Simulation summary

At the RPBE level, Cu substituting for Al at the Σ5 (310)[001] symmetric tilt grain boundary in CsCl-type RuAl (one solute atom per 0.84 nm²) (remark: not checked against measurements) shows an impurity segregation energy at the most favourable site with respect to a substitutional lattice site in bulk RuAl (negative = exothermic) of -0.87 eV.